DFT results

Calculations on substitutional N at the Si site 5.0 Å below the Ni/Si-terminated NiSi(010) surface (unit cell with b < a < c) with r2SCAN+rVV10 on rescaled rev-vdW-DF2 geometries (remark: the same calculation in rev-vdW-DF2 missed its lab check on pure metals) yield a substitution energy of N for Si (N referenced to gas-phase NH$_3$ minus 3/2 H$_2$, Si to solid Si) of 3.92 eV.
Calculations on a substitutional Ag atom in the top layer of Pd(111) with BEEF-vdW on rescaled rev-vdW-DF2 geometries (remark: the same calculation in rev-vdW-DF2 missed its lab check on pure metals) yield an E$_{sub}$ (Ag replacing Pd, solid Ag and Pd as references) of -0.35 eV and a segregation energy relative to the equivalent site 4.5 Å below the surface (negative if this site is favored) of -0.28 eV.
With r2SCAN+rVV10 on rescaled rev-vdW-DF2 geometries, we obtain for a single N_Si defect in the first atomic layer of TiSi(210) (Si/Ti termination) (axes b < c < a) (remark: the same calculation in rev-vdW-DF2 missed its lab check on pure metals) a substitution energy of N for Si (N referenced to gas-phase NH$_3$ minus 3/2 H$_2$, Si to solid Si) of 0.80 eV and a segregation energy relative to the equivalent site 5.0 Å below the surface (negative if this site is favored) of -0.74 eV.
With RPBE on rescaled rev-vdW-DF2 geometries, we obtain for Al-doped stepped Ir(211) (one dopant atom on the Ir site 2.2 Å below the surface) (remark: the same calculation in rev-vdW-DF2 missed its lab check on pure metals) an E$_{sub}$ (Al replacing Ir, solid Al and Ir as references) of -1.85 eV and a segregation energy relative to the equivalent site 4.6 Å below the surface (negative if this site is favored) of -0.54 eV.